DFT results

| Compound | System | Theory | Remark | Result |
|---|---|---|---|---|
| amorphous Al2O3 with 7.2 OH per nm² | reaction O-H* + WF6 → O-WF5* + HF at a full inhibitor layer of bis(dimethylamino)dimethylsilane (bound by SiMe2(NMe2)2 + H* → SiC4H12N* + C2H7N; 1.8 per nm²), 1.11 nm² cell, gas at 10 Pa | transition-state theory on HSE06-D3(BJ)//r2SCAN+rVV10 | not checked against measurements; from a constrained structure, not a true saddle; one patch of a glass that a learned potential made; the slab has a lower form; the top may be a constrained point on the way into the layer; with estimated vibrations | log10 k_fwd (k_fwd in s⁻¹, adsorbed reactant) at 400 °C 8.3 |
| amorphous Si₃N₄ with 4.3 NH₂ and 4.3 NH per 100 Å² of surface | reaction N-H* + Hf(NEtMe)4 → N-Hf(NEtMe)3* + HNEtMe (Hf(NEtMe)4 = tetrakis(ethylmethylamido)hafnium) at a full inhibitor layer of acetylacetone (enol) (bound by Hacac + NH2* → C5H7O2* + NH3; 3.4 per nm²), 1.16 nm² surface unit cell, gas-phase pressure of 10 Pa | transition-state theory on ωB97M-V//r2SCAN+rVV10 | not checked against measurements; from a constrained structure, not a true saddle; its edge-sharing tetrahedra may be unusually reactive; one patch of a glass that a learned potential made; the slab has a lower form; with estimated vibrations | log10 k_fwd (k_fwd in s⁻¹, adsorbed reactant) at 250 °C -59.8 |
| a-HfO₂ (6.7 OH/nm²) | reaction O-H* + Hf(MeCp)2Me2 → O-Hf(MeCp)Me2* + MeCpH (Hf(MeCp)2Me2 = dimethylbis(methylcyclopentadienyl)hafnium) at a full inhibitor layer of bis(dimethylamino)dimethylsilane (bound by SiMe2(NMe2)2 + H* → SiC4H12N* + C2H7N; 1.7 per nm²), less one molecule per cell,, 1.19 nm² surface unit cell, gas-phase pressure of 10 Pa | transition-state theory on optB88-vdW//r2SCAN+rVV10 | not checked against measurements; an unconfirmed saddle; one patch of a glass that a learned potential made; with estimated vibrations | log10 k_fwd (k_fwd in s⁻¹, adsorbed reactant) at 250 °C -8.8 |
| amorphous Si₂N₂O substrate exposing 1.7 NH₂, 3.4 OH and 3.4 NH sites per square nanometer | reaction N-H* + SiCl4 → N-SiCl3* + HCl, 1.18 nm² surface unit cell, gas-phase pressure of 10 Pa | transition-state theory on ωB97M-V//r2SCAN+rVV10 | r2SCAN+rVV10 missed its lab check on sticking probabilities; its edge-sharing tetrahedra may be unusually reactive; one patch of a glass that a learned potential made; the slab has a lower form | log10 k_fwd (k_fwd in s⁻¹, adsorbed reactant) at 250 °C 4.4 |
| Cu₂O(100) with 5.6 bridging OH/nm² (model of native copper oxide) | reaction Ru(EtCp)2 → Ru(EtCp)* + EtCp* (Ru(EtCp)2 = bis(ethylcyclopentadienyl)ruthenium), 1.43 nm² surface unit cell, gas-phase pressure of 10 Pa | transition-state theory on HSE06-D3(BJ)//r2SCAN+rVV10 | r2SCAN+rVV10 missed its lab check on sticking probabilities; the saddle may be that of another motion; with estimated vibrations | log10 k_fwd (k_fwd in s⁻¹, adsorbed reactant) at 250 °C -20.8 |
| methyl-functionalized amorphous SiO₂ (model of SiOCH) with 2.8 Si-CH₃/nm² and 1.4 OH/nm² | reaction O-H* + HfCp2Cl2 → O-Hf(C5H5)Cl2* + CpH (HfCp2Cl2 = dichlorobis(cyclopentadienyl)hafnium), 1.45 nm² surface unit cell, gas-phase pressure of 10 Pa | transition-state theory on rev-vdW-DF2//r2SCAN+rVV10 | this method missed its lab check on sticking probabilities; a lower path may exist; one patch of a glass that a learned potential made; the slab may have a lower form; with estimated vibrations | log10 k_fwd (k_fwd in s⁻¹, adsorbed reactant) at 250 °C 0.9 |
| OH-terminated a-WO₃ (4.1 OH/nm²) as a model for tungsten native oxide | reaction [C4H10O3P]* + Ru(tmm)(CO)3 → [C4H10O3P]Ru(tmm)(CO)2* + CO (Ru(tmm)(CO)3 = tricarbonyl(trimethylenemethane)ruthenium) at a full inhibitor layer of butylphosphonic acid (bound by BuPO3H2 + OH* → PC4H10O3* + H2O; 1.4 per nm²), less one molecule per cell,, 1.46 nm² surface unit cell, gas-phase pressure of 10 Pa | transition-state theory on HSE06-D3(BJ)//r2SCAN+rVV10 | not checked against measurements; an unconfirmed saddle; one patch of a glass that a learned potential made; with estimated vibrations | log10 k_fwd (k_fwd in s⁻¹, adsorbed reactant) at 250 °C -9.1 |
| bare (100) face of TiN | reaction [C4H9S]* + Ru(chd)(CO)3 → [C4H9S]Ru(chd)(CO)2* + CO (Ru(chd)(CO)3 = tricarbonyl(1,3-cyclohexadiene)ruthenium) at a full inhibitor layer of butanethiol (bound by BuSH → C4H9S* + ½ H2; 5.6 per nm²), 1.78 nm² surface unit cell, gas-phase pressure of 10 Pa | transition-state theory on rev-vdW-DF2//r2SCAN+rVV10 | not checked against measurements; from a constrained structure, not a true saddle; its electronic state is in doubt; the reference layer relaxed to a lower form; with estimated vibrations | log10 k_fwd (k_fwd in s⁻¹, adsorbed reactant) at 250 °C -45.3 |
| clean W(110) surface | reaction CF3C2H4SH → C3H4F3S* + H* (by C-H scission), 1.13 nm² surface unit cell, gas-phase pressure of 10 Pa | transition-state theory on rev-vdW-DF2//r2SCAN+rVV10 | this method missed its lab check on sticking probabilities; with estimated vibrations | log10 k_fwd (k_fwd in s⁻¹, adsorbed reactant) at 250 °C 6.9 |
| a-Ta₂O₅ (4.7 OH/nm²) | reaction [C5H7O2]* + HfCl4 → Cl* + [C5H7O2]HfCl3* at a full inhibitor layer of acetylacetone (enol) (bound by Hacac + OH* → C5H7O2* + H2O; 3.1 per nm²), 1.27 nm² surface unit cell, gas-phase pressure of 10 Pa | transition-state theory on rev-vdW-DF2//r2SCAN+rVV10 | not checked against measurements; from a constrained structure, not a true saddle; one patch of a glass that a learned potential made; the slab has a lower form; the top may be a constrained point on the way into the layer; with estimated vibrations | log10 k_fwd (k_fwd in s⁻¹, adsorbed reactant) at 250 °C 0.9 |
| clean Mo(110) surface | reaction Ru(tmm)(CO)3 → C7H5O3Ru* + H* (by C-H scission; Ru(tmm)(CO)3 = tricarbonyl(trimethylenemethane)ruthenium) at a full inhibitor layer of butanethiol (bound by BuSH → C4H9S* + ½ H2; 5.9 per nm²), 1.54 nm² surface unit cell, gas-phase pressure of 10 Pa | transition-state theory on rev-vdW-DF2//r2SCAN+rVV10 | not checked against measurements; from a constrained structure, not a true saddle; the inhibitors move aside, over an unknown barrier; with estimated vibrations | log10 k_fwd (k_fwd in s⁻¹, adsorbed reactant) at 250 °C -24.0 |
| Si(100) (2×1) reconstructed surface with every dimer atom capped by one H | reaction Si-H* + TiI4 → Si-TiI3* + HI, 1.18 nm² surface unit cell, gas-phase pressure of 10 Pa | transition-state theory on rev-vdW-DF2//r2SCAN+rVV10 | this method missed its lab check on sticking probabilities; with estimated vibrations | log10 k_fwd (k_fwd in s⁻¹, adsorbed reactant) at 250 °C -3.2 |
| bare TiSi₂(001) in the C54 phase | reaction HfCl4 → HfCl3* + Cl* at a full inhibitor layer of ethanol (bound by EtOH → C2H5O* + H*; 5.1 per nm²), 1.57 nm² surface unit cell, gas-phase pressure of 10 Pa | transition-state theory on optB88-vdW//r2SCAN+rVV10 | not checked against measurements; from a constrained structure, not a true saddle; the inhibitors move aside, over an unknown barrier; the slab has a lower form; the top may be a constrained point on the way into the layer; with estimated vibrations | log10 k_fwd (k_fwd in s⁻¹, adsorbed reactant) at 250 °C 5.4 |
| bare Pt(111) | reaction HfCp2Cl2 → Hf(C5H5)Cl2* + C5H5* (HfCp2Cl2 = dichlorobis(cyclopentadienyl)hafnium), 1.07 nm² cell, gas at 10 Pa | transition-state theory on rev-vdW-DF2//r2SCAN+rVV10 | this method missed its lab check on sticking probabilities; a lower, reacted state exists; its electronic state is in doubt; the saddle covers only part of the step; the saddle may be that of another motion; with estimated vibrations | log10 k_fwd (k_fwd in s⁻¹, adsorbed reactant) at 250 °C 9.7 |
| bare Cu(111) | reaction SiH3(NiPr2) → C6H16NSi* + H* (by C-H scission; SiH3(NiPr2) = (diisopropylamino)silane) at a full inhibitor layer of butanethiol (bound by BuSH → C4H9S* + ½ H2; 6.1 per nm²), less one molecule per cell,, 1.48 nm² cell, gas at 10 Pa | transition-state theory on optB88-vdW//r2SCAN+rVV10 | not checked against measurements; with estimated vibrations | log10 k_fwd (k_fwd in s⁻¹, adsorbed reactant) at 250 °C -15.2 |
| clean Ru(0001) surface | reaction Hf(NMe2)4 → Hf(NMe2)3* + NMe2* (Hf(NMe2)4 = tetrakis(dimethylamido)hafnium) at a full inhibitor layer of C6H6 (bound by C6H6 → C6H6*; 2.5 per nm²), less one molecule per cell,, 1.57 nm² surface unit cell, gas-phase pressure of 10 Pa | transition-state theory on optB88-vdW//r2SCAN+rVV10 | not checked against measurements; the inhibitors move aside, over an unknown barrier; with estimated vibrations | log10 k_fwd (k_fwd in s⁻¹, adsorbed reactant) at 250 °C 8.5 |
| clean Co(0001) surface | reaction [C2H3O2]* + Hf(NMe2)4 → NMe2* + [C2H3O2]Hf(NMe2)3* (Hf(NMe2)4 = tetrakis(dimethylamido)hafnium) at a full inhibitor layer of acetic acid (bound by AcOH → C2H3O2* + ½ H2; 6.8 per nm²), less one molecule per cell,, 1.47 nm² surface unit cell, gas-phase pressure of 10 Pa | transition-state theory on optB88-vdW//r2SCAN+rVV10 | not checked against measurements; an upper limit; from a constrained structure, not a true saddle; the true top may be higher; with estimated vibrations | log10 k_fwd (k_fwd in s⁻¹, adsorbed reactant) at 250 °C -9.3 |
| amorphous MoO3 with 4.1 OH per nm² (a model of molybdenum's native oxide) | reaction [C4H9S]* + MoO2Cl2 → Cl* + [C4H9S]MoO2Cl at a full inhibitor layer of butanethiol (bound by BuSH + OH* → C4H9S* + H2O; 4.1 per nm²), less one molecule per cell,, 1.46 nm² cell, gas at 10 Pa | transition-state theory on HSE06-D3(BJ)//r2SCAN+rVV10 | not checked against measurements; from a constrained structure, not a true saddle; one patch of a glass that a learned potential made; with estimated vibrations | log10 k_fwd (k_fwd in s⁻¹, adsorbed reactant) at 400 °C 2.3 |
| Ge(100)-(2×1), with one H on each dimer atom | reaction Ge2H6 → GeH2(GeH3)* + H*, 1.28 nm² cell, gas at 10 Pa | transition-state theory on optB88-vdW//r2SCAN+rVV10 | r2SCAN+rVV10 missed its lab check on sticking probabilities; with estimated vibrations | log10 k_fwd (k_fwd in s⁻¹, adsorbed reactant) at 250 °C -2.4 |
| hydroxylated monoclinic ZrO2(-111), with 4.5 bridging OH per nm² | reaction butanal → C4H7O* + H* (as an enolate), 1.33 nm² cell, gas at 10 Pa | transition-state theory on ωB97M-V//r2SCAN+rVV10 | r2SCAN+rVV10 missed its lab check on sticking probabilities; includes a rearrangement of the surface; with estimated vibrations | log10 k_fwd (k_fwd in s⁻¹, adsorbed reactant) at 250 °C 5.4 |
| amorphous TiO2 with 4.1 OH per nm² | reaction Ru(tmm)(CO)3 → Ru(tmm)(CO)2* + CO (Ru(tmm)(CO)3 = tricarbonyl(trimethylenemethane)ruthenium) at a full inhibitor layer of acetylacetone (enol) (bound by Hacac + OH* → C5H7O2* + H2O; 2.0 per nm²), 1.46 nm² cell, gas at 10 Pa | transition-state theory on HSE06-D3(BJ)//r2SCAN+rVV10 | not checked against measurements; an unconfirmed saddle; one patch of a glass that a learned potential made; with estimated vibrations | log10 k_fwd (k_fwd in s⁻¹, adsorbed reactant) at 250 °C -7.3 |